Simulation summary

amorphous oxide with a metal composition of In:Ga:Zn = 3:1:2, O atom (neighbours Zn at 1.95 Å (which has 4 O), Zn at 2.06 Å (4 O), In at 2.19 Å (5 O), In at 2.23 Å (6 O); 2.4 Å from the defect) at interstitial H (charge 0; as H on metal; nearest metals Zn at 1.8 Å, In at 2.3 Å, In at 2.8 Å, Zn at 3.0 Å and Ga at 3.1 Å)
functional: r²SCAN
remark: a learned potential made the glass; the structure isn't a minimum in HSE06; this form is never the stable one in HSE06
l = 0 component of the spin population in the atom's PAW augmentation sphere: 0.005 electrons
atomic p spin population (PAW sphere): 0.069 electrons

the aqueous cleavage of the Si-O bond of SiF3-OSiH3 (a cluster model of SiO2) by OH⁻, 3 further explicit waters, etchant at 1 mol/L, associative path
functional: ωB97M-V/SMD//B3LYP-D4
remark: this method missed its lab check
ΔEel(separated reactants → TS4, Si–O scission): -114.5 kJ mol⁻¹
electronic energy change from the isolated reactants to the product complex: -146.1 kJ mol⁻¹

interfacial Nb in Mo(110)/bcc Ta(110) matched in a coincidence cell, substituting on the most compressed Mo site, one solute atom per 0.63 nm², matched at 9:8 surface cells, rotated by 19.5°, Ta strained by 1.1% and 1.1%
functional: r²SCAN
remark: not checked against measurements; an idealized interface, with no sites tried inside the Ta; an atom of the conductor has entered the other material
segregation energy relative to a substitutional site in bulk Mo (negative = favorable segregation): 0.07 eV

Hf(OtBu)4 adsorbed on bare TiN(100), associative (non-dissociative) adsorption at 0.56 nm⁻²
functional: r2SCAN+rVV10
remark: this method missed its lab check
binding energy to the surface (negative if bound): -3.72 eV